Formula & Symmetry & System & Method & Magnetic moment [μ_B/atom] \\
\hline
Co$_3$Fe intermetallic & Pm$\bar{3}$m & on the lattice of Pt3Fe & GGA-PBEsol & 2.04 \\